With an optimally tuned hybrid with spin-orbit coupling, we obtain for Cs3VSe4 (cesium vanadium selenide) (I-43m) a theoretical band gap of 3.18 eV.

Calculations on Hf15TcO32 (hafnium technetium oxide) (Cm) with DFT-r2SCAN (remark: the magnetic order is undecided) yield a magnetic moment of 0.06 μB/atom.

Calculations on Zr2Nb2C3 (zirconium niobium carbide) (R-3m) with DFT-r2SCAN yield a density of 7.08 g/cm³, an energy above competing phases of 20 meV/atom, a cohesive energy of 7.53 eV/atom and a states at Fermi level of 0.24 per eV per atom.

With DFT-r2SCAN, we obtain for Fe3Ga2Si2 (iron gallium silicide) (I4/mmm) a density of 7.28 g/cm³, an energy above competing phases of 159 meV/atom, a cohesive energy of 4.19 eV/atom and a states at Fermi level of 0.40 per eV per atom.